DFT results

1. single Co adatom on Co(0001) with a 3:1 Co:Ta mixed surface layer: r2SCAN+rVV10 (remark: not checked against measurements; the added element's arrangement is assumed) lowest hopping diffusion barrier 0.735 eV, adatom–surface atom exchange barrier, Eex 1.119 eV
2. individual Mo adatom on a one-atom-thick Pd overlayer lattice-matched to its Mo(110) substrate: DFT (PBEsol) (remark: not checked against measurements; functionals disagree on its spin; the added element's arrangement is assumed) lowest hopping diffusion barrier 0.689 eV, adatom–surface atom exchange barrier, Eex 0.326 eV
3. a single Ag adatom on Si(100)-(2×1), with one H on each dimer atom: DFT (PBEsol) (remark: the same calculation in r2SCAN+rVV10 missed its lab check on barriers; it lies within the top layers, so is no ordinary adatom) lowest hopping diffusion barrier 0.254 eV, second-lowest directional hopping barrier for surface diffusion 0.758 eV
4. individual Al adatom on the (100) face of aluminum: DFT (PBEsol) (remark: the same calculation in r2SCAN+rVV10 missed its lab check on barriers) lowest hopping diffusion barrier 0.610 eV, adatom–surface atom exchange barrier, Eex 0.171 eV
5. a single Ru adatom on monolayer MoS2 under 3% of biaxial tension: r2SCAN+rVV10 (remark: this method missed its lab check on barriers) lowest hopping diffusion barrier 0.793 eV
6. Cu monomer on Pd(100): RPBE (remark: the same calculation in r2SCAN+rVV10 missed its lab check on barriers; the slab's magnetism may be an artefact) lowest hopping diffusion barrier 0.609 eV, adatom–surface atom exchange barrier, Eex 0.756 eV
7. single Rh adatom on Rh(111) at an C coverage of 0.25 ML: RPBE (remark: not checked against measurements; the added element's arrangement is assumed) lowest hopping diffusion barrier 1.343 eV
8. a single O adatom on bare β-Si3N4(0001): HSE06//r2SCAN+rVV10 (remark: the same calculation in r2SCAN+rVV10 missed its lab check on barriers; the surface is metastable, as it has a lower form) lowest hopping diffusion barrier 1.373 eV
9. a single Cu adatom on one layer of pseudomorphic Al on Ru(0001): RPBE (remark: not checked against measurements; the added element's arrangement is assumed) lowest hopping diffusion barrier 0.086 eV
10. a single Ni adatom on monolayer 1T-HfS2: HSE06//r2SCAN+rVV10 (remark: the same calculation in r2SCAN+rVV10 missed its lab check on barriers) lowest hopping diffusion barrier 0.914 eV
11. single ruthenium adatom on tantalum (110) subjected to 3% in-plane biaxial compression: r2SCAN+rVV10 (remark: not checked against measurements) lowest hopping diffusion barrier 0.634 eV
12. single Rh atom adsorbed on the bare (001) surface of W2N in the tetragonal β-Mo2N structure: r2SCAN+rVV10 (remark: this method missed its lab check on barriers; the slab's magnetism may be an artefact; the surface is metastable, as it has a lower form) lowest hopping diffusion barrier 1.110 eV, second-lowest directional hopping barrier for surface diffusion 1.152 eV
13. a single Al adatom on bare GaN(10-10): rev-vdW-DF2 (remark: the same calculation in r2SCAN+rVV10 missed its lab check on barriers) lowest hopping diffusion barrier 0.352 eV, second-lowest directional hopping barrier for surface diffusion 1.471 eV
14. single copper adatom on W(110) whose surface layer is a quarter Au: DFT (PBEsol) (remark: not checked against measurements; the added element's arrangement is assumed) lowest hopping diffusion barrier 0.654 eV, adatom–surface atom exchange barrier, Eex 0.531 eV
15. single Cu adatom on Cu(111) with a 3:1 Cu:Sn mixed surface layer: DFT (PBEsol) (remark: not checked against measurements; the added element's arrangement is assumed) lowest hopping diffusion barrier 0.425 eV, adatom–surface atom exchange barrier, Eex 0.981 eV
16. single W adatom on monolayer h-BN: r2SCAN+rVV10 (remark: this method missed its lab check on barriers; the search for paths was incomplete) lowest hopping diffusion barrier 0.015 eV
17. single tungsten adatom on iridium (111) subjected to 3% in-plane biaxial compression: DFT (PBEsol) (remark: not checked against measurements) lowest hopping diffusion barrier 0.582 eV
18. Ru monomer on Au(100): RPBE (remark: the same calculation in r2SCAN+rVV10 missed its lab check on barriers; the adatom is metastable, as it's lower once it enters or rearranges the surface) lowest hopping diffusion barrier 1.145 eV, adatom–surface atom exchange barrier, Eex 0.162 eV
19. a single Ru adatom on monolayer WSe2: DFT (PBEsol) (remark: the same calculation in r2SCAN+rVV10 missed its lab check on barriers) lowest hopping diffusion barrier 1.203 eV
20. single Mo_ad on clean NiSi(010) (standard Pnma setting, b shorter than a and c): r2SCAN+rVV10 (remark: this method missed its lab check on barriers; the thin slab distorts; the surface is metastable, as it has a lower form) lowest hopping diffusion barrier 1.783 eV
21. individual In atom on an uncovered InAs(110) substrate: HSE06//r2SCAN+rVV10 (remark: the same calculation in r2SCAN+rVV10 missed its lab check on barriers) lowest hopping diffusion barrier 0.170 eV, second-lowest directional hopping barrier for surface diffusion 0.445 eV
22. one Ni adatom on TiN(111) fully covered with NH at the bulk-continuation N sites: RPBE (remark: the same calculation in r2SCAN+rVV10 missed its lab check on barriers; an idealized termination) lowest hopping diffusion barrier 1.076 eV
23. F monomer on Ni(111): RPBE (remark: the same calculation in r2SCAN+rVV10 missed its lab check on barriers) lowest hopping diffusion barrier 0.110 eV
24. individual Cu atom on an uncovered RuAl(110) substrate: r2SCAN+rVV10 (remark: this method missed its lab check on barriers; the program warned about an electronic state; the slab's magnetism may be an artefact) lowest hopping diffusion barrier 0.373 eV